First-principles data

According to r²SCAN+rVV10, Gd4IrTe3 [R-3m] has a largest atom-resolved magnetic moment of 7.13 Bohr magnetons, a μ$_{0M}$ of 0.00 T, a modulus of the electron spin polarization P(E$_{F}$) of 0.00 % and a lowest energy among non-FM spin configurations, referenced to FM of -20 meV per magnetic atom.
At the r²SCAN+U level, Sr$_{7}$LaMn$_{8}$Se$_{8}$O$_{48}$ [P1] (remark: the magnetic order is undecided) shows a largest atom-resolved magnetic moment of 3.29 Bohr magnetons, a μ$_{0M}$ of 0.01 T and a lowest energy among non-FM spin configurations, referenced to FM of -1 meV per magnetic atom.